formula  space group  system  method  remark  minimum incident H ion energy to transfer the threshold displacement energy (any surviving defect) [eV]  minimum incident He ion energy to transfer the threshold displacement energy (any surviving defect) [eV]  minimum incident B ion energy to transfer the threshold displacement energy (any surviving defect) [eV]  minimum incident F ion energy to transfer the threshold displacement energy (any surviving defect) [eV]  minimum incident Ar ion energy to transfer the threshold displacement energy (any surviving defect) [eV]  minimum incident As ion energy to transfer the threshold displacement energy (any surviving defect) [eV]
Al1 N1  P6<sub>3</sub>mc  primary Al recoil, wurtzite-type, 192-atom supercell at 0 K, recoil atom 4-fold coordinated by N, launched along [-0.73 1 -0.27 -0.28], 43° from head-on with a bonding partner, N atom 3.5 Å along the launch line and 1.0 Å off it  r2SCAN molecular dynamics  not checked against measurements; from the kinematics of one head-on collision with a free atom  611  188  104  87.4  88.1  109
Mo1 S2  -  primary Mo recoil, 2H, bonded to 6 S, 150-atom periodic cell, 0 K, lattice optimised with r2SCAN+rVV10, four-index PKA direction [-1 0.5 0.5 0.29], 24° from the closest bond, path 1.0 Å from the S atom lying 2.2 Å ahead  r2SCAN molecular dynamics  not checked against measurements; from the kinematics of one head-on collision with a free atom  479  128  54.1  35.7  23.7  20.0
InGaAs2  -  recoiling As atom, CuAu-ordered zinc blende structure, bonded to 2 Ga and 2 In, 144-atom cell at 0 K, kicked along [1 -0.47 -0.69], 56° from pointing at a bonded neighbour, on a line that passes 1.2 Å from the In atom 4.8 Å ahead  r2SCAN molecular dynamics  not checked against measurements; from the kinematics of one head-on collision with a free atom  239  64.9  28.4  19.4  13.8  12.5
S2 W1  -  primary W recoil, 2H, bonded to 6 S, 150-atom periodic cell, 0 K, lattice optimised with r2SCAN+rVV10, four-index PKA direction [1 -0.71 -0.29 -0.73], 24° from the closest bond, path 1.0 Å from the S atom lying 2.2 Å ahead  r2SCAN molecular dynamics  not checked against measurements; from the kinematics of one head-on collision with a free atom  830  216  85.8  53.0  30.7  21.9
Al1 Sb1  F-43m  primary Sb recoil, primary knock-on atom with 4 bonds to aluminum, 0 K simulation cell of 144 atoms, launched roughly 3° off [100] and 52° from head-on toward a bonded neighbor, launch line passing 2.0 Å from the aluminum atom 4.7 Å ahead  r2SCAN molecular dynamics  not checked against measurements; from the kinematics of one head-on collision with a free atom  384  101  41.7  26.8  16.8  13.3
Al1 F3  -  primary F recoil, α-AlF<sub>3</sub>, recoil atom with 2 Al neighbours, 176 atoms, 0 K, launched along [0.76 0.24 -1 0.91] at 28° to the nearest bonded neighbour, passing 0.7 Å from the F atom 5.0 Å along the track  r2SCAN molecular dynamics  not checked against measurements; from the kinematics of one head-on collision with a free atom  234  77.9  48.5  44.8  51.3  69.4